Calculations on Ga5AlSb6 (Cm) with PBE yield an atomic volume of 30 Å³ per atom.

With PBE+U, we obtain for MnBi2O4 (P4/ncc) a maximum site-projected spin moment of 4.500 μB.

With PBE, we obtain for Lu5Ni2Cd4 (Pbam) an a of 7.833 angstrom, a lattice parameter b of 17.88 angstrom and a c-axis lattice parameter of 3.443 angstrom.

Calculations on Ba2OBr2 (Cmmm) with PBE yield a formation energy of -2.3 eV/atom.